When NiCl on nickel-terminated δ-Ni2Si(100) (axes b < a < c) with a pre-existing CH3 coverage of 7.6 per nm² (lateral cell area: 1.05 nm²) is calculated with rev-vdW-DF2 (remark: the surface itself rearranges; the layer rearranges into a higher form than its reference, and a lower one may exist; the search may have missed a lower arrangement of the layer), the shortest Ni–Si bond length between adsorbate and surface is 2.25 Å, the nearest-neighbor distance from adsorbate Ni to surface Ni is 2.33 Å, the shortest Cl–Ni bond length between adsorbate and surface is 2.25 Å and the intra-adsorbate Ni–Cl bond length is 2.16 Å.
We ran harmonic transition-state theory on RPBE//rev-vdW-DF2 on the reaction AlH(CH3)2* → AlH(CH3)* + CH3* on the Al/Ni termination of NiAl(110) precovered by Cl at 7.5 per nm² (lateral cell area: 0.94 nm²) and found that its log10 of the reverse rate constant in s⁻¹ at 300 °C, per site at unit coverages is 4.8 and its log10 of the reactive sticking coefficient at 300 °C, neglecting site blocking by the layer is -6.1.
When the reaction Si-O + H2 → Si-H + H-O of one molecule with one Si-O bond in low-density SiO2 glass (attack on Si bonded to 4 O, cleaving one typical 1.61 Å bond to O that bridges 2 Si at 146°) is calculated with rev-vdW-DF2 on r2SCAN+rVV10 geometries (remark: the same calculation in r2SCAN+rVV10 missed its lab check on reaction energies; the glass is a bond-switching model; the attacked bond doesn't fully break), the reaction energy ΔE referenced to the isolated molecule and the bare glass, negative if favorable is 1.69 eV.
We ran transition-state theory on r2SCAN+rVV10 on the etch step (*Ge)SiH(OH)2 + HF(g) + H2O(g) → *GeH + H2O(g) + SiHF(OH)2(g) (HF breaking the last Si-Ge back bond, with H2O as the proton's relay) on Ge(111), with one H on each top Ge atom (1.25 nm² cell) (remark: this method missed its lab check on barriers) and found that its log10 k (k in s⁻¹, reaction from the adsorbed state, 25 °C) is -5.5, its log10 k (k in s⁻¹, reaction from the adsorbed state, 250 °C) is 1.6 and its log10 k (k in s⁻¹, reaction from the adsorbed state, 600 °C) is 5.4.